With DFT-r2SCAN, we obtain for TiMnO3 (R3c) (at 10 GPa) a volumetric strain of -4.859 %.